DFT results

Formula, Symmetry, Method, Result
Cs3RbAu2Bi2, Pm, r2SCAN+rVV10, "6s orbital population per Bi atom (occupied states) 1.8; bismuth 6s band centre (filled states only, valence band top at zero) -10.20 eV; 6p orbital population per Bi atom (occupied states) 4.3; bismuth 6p band centre (filled states only, valence band top at zero) -1.31 eV"
FeNi, C2/m, DFT-r2SCAN, 3d orbital population per Fe atom (occupied states) 6.7; EF-referenced center of mass of the occupied Fe 3d partial DOS -2.96 eV; 3d orbital population per Ni atom (occupied states) 8.8; EF-referenced center of mass of the occupied Ni 3d partial DOS -2.36 eV
V3W2Cr4, P-3m1, DFT-r2SCAN, 3d orbital population per V atom (occupied states) 3.9; EF-referenced center of mass of the occupied V 3d partial DOS -1.70 eV; 5d orbital population per W atom (occupied states) 5.0; EF-referenced center of mass of the occupied W 5d partial DOS -2.67 eV; 3d orbital population per Cr atom (occupied states) 5.2; EF-referenced center of mass of the occupied Cr 3d partial DOS -1.81 eV
Sr2Au4Zn3Ga, P-4m2, DFT-r2SCAN, 4p orbital population per Ga atom (occupied states) 2.9; EF-referenced center of mass of the occupied Ga 4p partial DOS -2.82 eV
Sr(OH)I, C2/m, DFT-r2SCAN, "2p orbital population per O atom (occupied states) 5.2; oxygen 2p band centre (filled states only, valence band top at zero) -2.41 eV; 1s orbital population per H atom (occupied states) 0.3; hydrogen 1s band centre (filled states only, valence band top at zero) -5.12 eV; 5p orbital population per I atom (occupied states) 5.7; iodine 5p band centre (filled states only, valence band top at zero) -0.97 eV"
PtAsTe4, C2/m, r2SCAN+rVV10, 5s orbital population per Te atom (occupied states) 1.9; EF-referenced center of mass of the occupied Te 5s partial DOS -11.67 eV; 5p orbital population per Te atom (occupied states) 4.1; EF-referenced center of mass of the occupied Te 5p partial DOS -3.51 eV
Mn2Pd6B, P4/mmm, DFT-r2SCAN, 3d orbital population per Mn atom (occupied states) 5.4; EF-referenced center of mass of the occupied Mn 3d partial DOS -3.17 eV; 4d orbital population per Pd atom (occupied states) 9.3; EF-referenced center of mass of the occupied Pd 4d partial DOS -3.04 eV; 2p orbital population per B atom (occupied states) 2.4; EF-referenced center of mass of the occupied B 2p partial DOS -5.16 eV
GeVSe3, P-1, r2SCAN+rVV10, "4s orbital population per Ge atom (occupied states) 1.3; germanium 4s band centre (filled states only, valence band top at zero) -9.26 eV; 4p orbital population per Ge atom (occupied states) 2.4; 3d orbital population per V atom (occupied states) 3.6; vanadium 3d band centre (filled states only, valence band top at zero) -1.45 eV; 4p orbital population per Se atom (occupied states) 4.5"
Ba8InGe2, C2/m, DFT-r2SCAN, 4s orbital population per Ge atom (occupied states) 1.8; EF-referenced center of mass of the occupied Ge 4s partial DOS -7.60 eV; 4p orbital population per Ge atom (occupied states) 4.3; EF-referenced center of mass of the occupied Ge 4p partial DOS -1.44 eV
CsK2RuCl8, P2/m, r2SCAN+rVV10, 3p orbital population per Cl atom (occupied states) 5.4; EF-referenced center of mass of the occupied Cl 3p partial DOS -2.53 eV
MgRh2Sn, Fm-3m, DFT-r2SCAN, 4d orbital population per Rh atom (occupied states) 8.7; EF-referenced center of mass of the occupied Rh 4d partial DOS -2.92 eV; 5s orbital population per Sn atom (occupied states) 1.3; EF-referenced center of mass of the occupied Sn 5s partial DOS -9.01 eV; 5p orbital population per Sn atom (occupied states) 2.9; EF-referenced center of mass of the occupied Sn 5p partial DOS -4.51 eV
NbCrGaC, P-3m1, DFT-r2SCAN, 4p orbital population per Ga atom (occupied states) 2.2; EF-referenced center of mass of the occupied Ga 4p partial DOS -2.98 eV; 2p orbital population per C atom (occupied states) 3.2; EF-referenced center of mass of the occupied C 2p partial DOS -4.51 eV
Ba3Pt2Bi7, P2/m, r2SCAN+rVV10, 6p orbital population per Bi atom (occupied states) 3.6; EF-referenced center of mass of the occupied Bi 6p partial DOS -2.73 eV
NaEu3Ti4O12, Pm, DFT-r2SCAN, 2p orbital population per O atom (occupied states) 4.9; EF-referenced center of mass of the occupied O 2p partial DOS -4.76 eV
CaNiIrGe2, I-4m2, DFT-r2SCAN, 4p orbital population per Ge atom (occupied states) 3.2; EF-referenced center of mass of the occupied Ge 4p partial DOS -3.88 eV
CoMn2V3(PO4)6, P1, r2SCAN+U, "3d orbital population per Co atom (occupied states) 7.1; cobalt 3d band centre (filled states only, valence band top at zero) -2.25 eV; 3d orbital population per Mn atom (occupied states) 5.1; manganese 3d band centre (filled states only, valence band top at zero) -2.81 eV; 3d orbital population per V atom (occupied states) 2.9; vanadium 3d band centre (filled states only, valence band top at zero) -4.13 eV"